{"compound": "CaGe2O5", "space_group": "P-1", "system": "+3% biaxial strain in the (010) plane, other dimensions held", "method": "DFT-HSE06", "calculated lowest direct bandgap [eV]": 3.993, "E_strain [meV/atom]": 20.00, "mean in-plane normal stress in the tension-positive convention [GPa]": 9.262}
{"compound": "ordered Sn0.75Si0.25SSe", "space_group": "P2/m, No. 10", "system": "biaxial ε∥ = +0.75%, (100) plane", "method": "PBE0", "calculated lowest direct bandgap [eV]": 2.374}
{"compound": "ordered In0.6Al0.4P0.6As0.4", "space_group": "R3m, No. 160", "method": "DFT-HSE06", "calculated lowest direct bandgap [eV]": 1.457}
{"compound": "Ba2H3Br", "space_group": "P-3m1, No. 164", "method": "SCAN0", "calculated lowest direct bandgap [eV]": 4.357}
{"compound": "C10H8N2", "space_group": "P21/c", "system": "at 1.5 GPa", "method": "non-SCC DFTB+LJ (tight binding)", "calculated lowest direct bandgap [eV]": 4.003}
{"compound": "Na4ZnP2", "space_group": "R-3m, No. 166", "system": "lattice parameters set to Na4ZnAs2 values", "method": "HSE12", "calculated lowest direct bandgap [eV]": 1.746}
{"compound": "BiAs7S12", "space_group": "Pm, No. 6", "system": "biaxial ε∥ = +1.6%, (010) plane", "method": "r2SCAN+rVV10", "calculated lowest direct bandgap [eV]": 1.196}
{"compound": "ZnAl2O4 spinel", "space_group": "Fd-3m, No. 227", "method": "DFT-HSE06", "calculated lowest direct bandgap [eV]": 5.949, "mh* (harmonic average over directions) [m₀]": 0.927}